{"compound": "hexagonal Ti₆GaAs₂", "space_group": "P6̄2m, #189", "method": "HSE06", "volume [Å³/atom]": 16}
{"compound": "monoclinic La₆As₃P", "space_group": "Cm, #8", "method": "HISS", "volume [Å³/atom]": 33}